Computed values

| crystal | space group | case | theory | remark | result |
|---|---|---|---|---|---|
| rhombohedral Mo2Ta5 | R-3m | (0001)-oriented surface, 19.5 Å film | DFT-LDA | - | density of states within about 0.2 eV of the Fermi level 1.089 states/eV per atom |
| rhombohedral Au6Ba2GaZn | R-3m | - | DFT (PBEsol) | - | density of states within about 0.2 eV of the Fermi level 0.416 states/eV per atom; shear modulus (Hill average) 19.55 GPa; Young's modulus (Hill average) 53.94 GPa; elastic constant C11 115.5 GPa; elastic constant C12 60.30 GPa; elastic constant C13 58.70 GPa |
| Ag6La5Sr | - | (010) slab, about 8 Å thick ({110} on the underlying cubic axes) | DFT (PBEsol) | doubtful | density of states within about 0.2 eV of the Fermi level 1.146 states/eV per atom |
| CaPRu | - | (100) slab, about 12 Å thick (on the ordered crystal's own axes) | HSE06 hybrid DFT | - | density of states within about 0.2 eV of the Fermi level 0.518 states/eV per atom |
| Ca5Pd4Au | P4/mmm | (110) surface, 9.9 Å film | DFT (PBEsol) | - | density of states within about 0.2 eV of the Fermi level 0.367 states/eV per atom |
| AgSr2 | - | (101) slab, about 10 Å thick, with Ba for the outermost Sr | HSE06 hybrid DFT | - | density of states within about 0.2 eV of the Fermi level 0.812 states/eV per atom |
| tetragonal CoPt2W | I4/mmm | (100)-oriented surface, 7.5 Å film | BEEF-vdW | - | density of states within about 0.2 eV of the Fermi level 0.989 states/eV per atom; spin polarisation near the Fermi level -39.53 %; largest spin moment on one atom 1.617 μB |
| cubic AgPdZn2 | Fm-3m | (110)-oriented surface, 8.7 Å film | DFT (PBEsol) | doubtful | density of states within about 0.2 eV of the Fermi level 0.343 states/eV per atom |
| monoclinic Hf3Se4 | C2/m | (110)-oriented surface, 13.7 Å film | HISS | - | density of states within about 0.2 eV of the Fermi level 0.285 states/eV per atom |
| orthorhombic Al2Au2Zn | Pmmn | - | r2SCAN-L | - | density of states within about 0.2 eV of the Fermi level 0.233 states/eV per atom |
| trigonal Ag8Cu | P-31m | (0001)-oriented surface, 6.9 Å film | HSE06 hybrid DFT | doubtful | density of states within about 0.2 eV of the Fermi level 0.235 states/eV per atom |
| LaZnAsN | R3m | (11-20) surface, 5.9 Å film | mBEEF | - | density of states within about 0.2 eV of the Fermi level 0.761 states/eV per atom |